First-principles data

formula, space group, system, functional, remark, result
CrPS3Te, No. 12, "two-dimensional crystal, 1 layer", HISS, -, calculated band gap Eg 2.2 eV
C4NZr5, No. 71, -, r2SCAN, -, electronic DOS in a window of about ±0.4 eV centered on the Fermi energy 0.156 states/eV per atom
BaIr2O9Sr3, No. 164, -, MACE-MPA-0 (machine-learned potential), -, E_f -2.0 eV per atom
CrPPd5, No. 123, -, TASK, -, electronic DOS in a window of about ±0.4 eV centered on the Fermi energy 0.559 states/eV per atom; electron spin polarization in an energy window around EF 61.99 %; largest local magnetic moment (spin contribution) 3.827 μ_B
Ir4Bi4Te3S, R3, -, HSE06, -, mass density 12.54 g/cc; mean nearest-neighbour (NN) spacing 2.629 angstrom; unit cell dimension a 9.066 angstrom; c 11.27 angstrom; mean separation ⟨d⟩ between tellurium and its 4 closest neighbors 2.694 angstrom; mean separation ⟨d⟩ between sulfur and its 4 closest neighbors 2.597 angstrom
AuBaSbSe3, No. 11, "(010) slab, 4.1 Å film", PBEsol, -, E_vac − E_VBM 4.8 eV
triclinic bismuth niobate, -, "Sc on the Nb site (site 1 of 2), 1 in 4", SevenNet-0 (machine-learned potential), -, ΔE_sub 1.0 eV
Ag4GaSn3Sr2, No. 21, "In on the Sn site (4-fold site), 1 in 9", PBEsol, -, unit cell dimension a 6.428 angstrom; b-axis lattice constant 6.464 angstrom; c 11.45 angstrom; mean distance between the dopant and its 4 nearest neighbours 2.728 angstrom; relative change in volume per atom 0.021 %
GeYZr, No. 129, "(100) slab, 16.5 Å film", r2SCAN, -, mean nearest-neighbour (NN) spacing 2.919 angstrom; separation of the film's two opposite outermost atomic planes 14.70 angstrom; minimum interatomic distance 2.792 angstrom
RhZn7, Fm-3m, "Pt substituting for Rh, 1 in 4", HSE06, -, electronic DOS in a window of about ±0.4 eV centered on the Fermi energy 0.257 states/eV per atom
Ni6Ta7, No. 166, "(10-11) slab, 12.5 Å film", HISS, -, work function φ 4.3 eV
Br2CdCl2Rb2, No. 139, "neutral Br vacancy, 35-atom cell, from the pure elements", MACE-MPA-0 (machine-learned potential), -, formation enthalpy 1.9 eV
Br6PbRbTl, No. 149, "(11-20) slab, 7.5 Å film", HSE06, -, electron affinity (EA) 4.5 eV
Ca2Pt2In3Sn, Cm, "Zn substituting for In (next to 5 Ca, 3 In, 3 Pt and 1 Sn), 16.7% Zn", LDA, -, electronic DOS in a window of about ±0.4 eV centered on the Fermi energy 0.393 states/eV per atom
L12 NbRu3, Pm-3m, -, AM05, -, electronic DOS in a window of about ±0.4 eV centered on the Fermi energy 1.093 states/eV per atom
CdS2TeZn2, No. 156, "neutral Te vacancy, 24-atom cell, from the pure elements", PBEsol, -, formation enthalpy 2.9 eV
AuSe6Br2, P-1, "Te substituting for Br, 1 in 6", r²SCAN+D3(BJ), -, ΔE_sub 0.8 eV
Al2LaY, No. 123, "Pb on the Al site, 1 in 16", optB88-vdW, -, electronic DOS in a window of about ±0.4 eV centered on the Fermi energy 0.522 states/eV per atom
SrMg2Sn2, P4/nmm, "(100) surface, 4.7 Å film", r2SCAN, doubtful, electronic DOS in a window of about ±0.2 eV centered on the Fermi energy 0.300 states/eV per atom
Sn2Si6C7Ge, Cm, "As substituting for C (site 2 of 7), 1 in 14", HSE06, doubtful: the cell isn't fully relaxed, electronic DOS in a window of about ±0.4 eV centered on the Fermi energy 0.089 states/eV per atom
Co4Ni8Y, No. 12, "neutral Ni vacancy (14-fold site), 26-atom cell", r2SCAN, -, mean outward displacement of first-shell atoms from the defect site -0.010 angstrom; maximum host-atom displacement 0.172 angstrom
Au4Mg2PdZn, No. 123, -, r²SCAN+SOC, -, electronic DOS in a window of about ±0.4 eV centered on the Fermi energy 0.291 states/eV per atom
Nb3Al2C, P4132, "Zn substituting for Al, 1 in 8", PET-OMAD-S (machine-learned potential), -, ΔE_sub 0.3 eV
Mo3Nb2Ta, No. 123, -, r2SCAN, -, electronic DOS in a window of about ±0.4 eV centered on the Fermi energy 0.714 states/eV per atom
AlNbTi, No. 194, -, HSE06, doubtful: it includes the strain energy of another functional's geometry, E_f -0.4 eV per atom
AlCr3Mn2Se8, No. 166, "As on the Se site (next to 3 Cr and 1 Mn), 1 in 16", r²SCAN+rVV10, -, net magnetic moment of the simulation cell (spin only) 37 μ_B; largest local magnetic moment (spin contribution) 4.321 μ_B
ScSeTe, No. 63, -, SOGGA, -, electronic DOS in a window of about ±0.2 eV centered on the Fermi energy 0.293 states/eV per atom
Fe5Sn, No. 164, "(10-10) slab, 3.5 Å film", HISS, doubtful, electron spin polarization in an energy window around EF 42.78 %
GeNbTa, No. 62, "(001) slab, 16.9 Å film", PBEsol, -, electronic DOS in a window of about ±0.2 eV centered on the Fermi energy 0.499 states/eV per atom
MgO8Ta2Zr, No. 3, "neutral O vacancy (site 4 of 4), 24-atom cell, from the pure elements", r²SCAN+D3(BJ), -, formation enthalpy 6.5 eV
Ga2SiTe, No. 122, -, PET-OMAD-S (machine-learned potential), -, GH 26.63 GPa; Hill Young's modulus EH 68.14 GPa; elastic stiffness coefficient c11 75.44 GPa; elastic stiffness coefficient c12 38.91 GPa; elastic stiffness coefficient c13 39.29 GPa; elastic stiffness coefficient c33 76.97 GPa
Ge6HfNi6, No. 191, -, vdW-DF-cx, doubtful: it includes the strain energy of another functional's geometry, E_f -0.4 eV per atom